{"compound": "CoGeMg", "space_group": "P4/nmm", "system": "-0.75% biaxial strain in the (001) plane", "method": "PET-OMAD-S (machine-learned potential)", "E_strain [meV per atom]": 0.941, "average in-plane normal stress (+ tensile, − compressive) [GPa]": -1.347}